{"compound": "V_O–2H complex near the a-Al2O3/bixbyite In2O3(001) interface", "system": "located in bixbyite-type In2O3 at a distance of 7.3 Å from interface 1", "method": "DFT-r2SCAN", "remark": "one site in one model; one charge is only metastable; the passivant doesn't stay bonded at the defect; an unsure charge correction; the same calculation in HSE06 missed its lab check", "transition level above valence band of bixbyite In2O3 (+4/+3) [eV]": 1.71}
{"compound": "interstitial Sn in amorphous Ta50N32O18", "system": "initially placed in the largest voids and relaxed, averaged over sites", "method": "PBEsol on r2SCAN geometries", "remark": "not checked against measurements; a learned potential made the glass", "solution energy (against bulk Sn) [eV]": 1.33}
{"compound": "Ir", "space_group": "Fm-3m", "system": "unsupported Ø 0.82 nm nanowire with [110] axial orientation, made, 10 atoms per unit cell", "method": "DFT-r2SCAN", "remark": "magnetic here, unlike the bulk, perhaps spuriously; functionals differ widely on its moments", "largest atomic magnetic moment [μB]": 0.57, "lowest atomic magnetic moment (negative if opposed to the largest) [μB]": 0.06, "net sum of the atomic magnetic moments (per 10-atom cell) [μB]": 2.82}
{"compound": "amorphous SiO2 with 4.1 OH per nm²", "system": "reaction O-H* + MoO2Cl2 → O-MoO2Cl* + HCl at a full inhibitor layer of methanesulfonic acid (bound by MeSO3H + OH* → CH3SO3* + H2O; 3.4 per nm²), less one molecule per cell,, 1.45 nm² cell, gas at 10 Pa", "method": "transition-state theory on optB88-vdW//r2SCAN+rVV10", "remark": "not checked against measurements; one patch of a glass that a learned potential made; the slab has a lower form; with estimated vibrations", "Arrhenius activation energy of the reaction from the adsorbed state (400 °C) [eV]": 0.93, "log10 of the rate constant of the reaction from the adsorbed state in s⁻¹ (400 °C)": 4.6, "log10 of the reverse rate constant in s⁻¹ (400 °C)": 12.7, "log10 of the reaction probability per collision (400 °C)": -6.7}
{"compound": "a-Ga-Zn-O (cation ratio Ga:Zn = 1:5)", "system": "O atom (neighbours Ga at 1.86 Å (which has 3 O), Zn at 2.02 Å (4 O), Zn at 2.07 Å (4 O), Zn at 2.10 Å (4 O); 2.69 Å from the defect) at an O vacancy (charge +1; the missing O was bonded to 2 Ga and 1 Zn; nearest metals Ga at 1.8 Å, Ga at 2.0 Å, Zn at 2.6 Å, Zn at 3.0 Å and Zn at 3.4 Å)", "method": "LAK on r2SCAN geometries", "remark": "not checked against measurements; a learned potential made the glass; this form is never the stable one in HSE06", "isotropic ¹⁷O hyperfine coupling [MHz]": -33.9, "principal ¹⁷O hyperfine value (smallest in size) [MHz]": -24.1, "principal ¹⁷O hyperfine value (middle in size) [MHz]": -24.3, "principal ¹⁷O hyperfine value (largest in size) [MHz]": -53.4}
{"compound": "SiCl(CH3)2(ads) → Si(CH3)2(ads) + Cl(ads) on the Ni(111) surface", "method": "harmonic transition-state theory on RPBE//rev-vdW-DF2", "log10 of the forward rate constant in s⁻¹ (200 °C)": 11.4, "log10 of the forward rate constant in s⁻¹ (300 °C)": 11.6, "log10 of the forward rate constant in s⁻¹ (400 °C)": 11.7, "log10 of the backward rate constant in s⁻¹ (300 °C, per site at unit coverages)": 8.8}
{"compound": "HfO2/GaAs(110) interface", "system": "As atom (bonded to 3 Ga at 2.42 to 2.49 Å and 2 Hf at 2.85 Å; 1.3 Å into the GaAs from the interface) in a stack", "method": "DFT-HSE06", "remark": "one small model of the interface", "intrinsic-atomic-orbital (IAO) charge of As (ground state) [e]": -0.39}
{"compound": "the aqueous equilibrium [Ga(HO2)(H2O)5]²⁺ + HO2⁻ ⇌ [Ga(HO2)2(H2O)4]⁺ + H2O", "system": "ligand, in any protonation state: peroxide", "method": "LC-ωPBE-D3(BJ)/SMD//B3LYP-D4 with no outer waters", "remark": "the same calculation in ωB97M-V/SMD missed its lab check; the method's mean absolute error on like measurements is 8.8 log units", "log10 of the binding constant at 25 °C": 16.7}
{"compound": "clean (0001) surface of ruthenium", "system": "reaction Hf(NMe2)4 → C8H23HfN4* + H* (by C-H scission; Hf(NMe2)4 = tetrakis(dimethylamido)hafnium) at a full inhibitor layer of pivalic acid (bound by tBuCOOH → C5H9O2* + ½ H2; 3.8 per nm²), less one molecule per cell,, A = 1.57 nm², P = 10 Pa", "method": "transition-state theory on rev-vdW-DF2//r2SCAN+rVV10", "remark": "not checked against measurements; assumes that the H is carried off; the inhibitors move aside, over an unknown barrier; with estimated vibrations", "log10 of the net rate per site in s⁻¹, ignoring competing reactions (150 °C)": -5.0, "log10 of the net rate per site in s⁻¹, ignoring competing reactions (250 °C)": -5.3, "log10 of the net rate per site in s⁻¹, ignoring competing reactions (350 °C)": -5.5}
{"compound": "aqueous oxidation of the Si-H bond of Si(NH2)3-H (a cluster model of hydrogen-rich nitride or polysilazane) by peracetic acid", "system": "3 extra explicit H2O, [etchant] = 1 M, multistep oxidation pathway", "method": "ωB97M-V/SMD//B3LYP-D4", "remark": "this method missed its lab check; probably overstates the barrier, as another protonated group would leave first", "Gibbs energy barrier at 25 °C (largest rise from the reactants or any minimum reached first) [kJ/mol]": 54.0, "log10 of the Eyring rate per bond in s⁻¹ (25 °C, 1 mol/L of etchant)": 3.3, "log10 of the second-order Eyring rate constant per bond in L mol⁻¹ s⁻¹ (25 °C, dilute limit)": 7.0}
{"compound": "InAs", "system": "bromine at the arsenic position", "method": "DD-RSH-CAM", "distance from the Br atom to its nearest neighbour, In (charge +2) [Å]": 2.90, "displacement of the Br atom from the lattice site (charge +2) [Å]": 0.05}
{"compound": "In3AlAs4", "space_group": "P-43m", "system": "Ta on Al's site, an ordered alloy, in the growth that favours it most, with chemical potentials relative to the elements of -0.6 eV for Ta and -0.49 eV for Al", "method": "r2SCAN+rVV10 with HSE06 band edges", "remark": "not checked against measurements", "formation energy with Fermi level at valence band top (charge +2) [eV]": 1.18, "formation energy with Fermi level at valence band top (charge +1) [eV]": 1.71, "formation energy with Fermi level at valence band top (charge 0) [eV]": 2.54, "formation energy with Fermi level at valence band top (charge -1) [eV]": 4.46, "formation energy with Fermi level in mid gap [eV]": 2.22}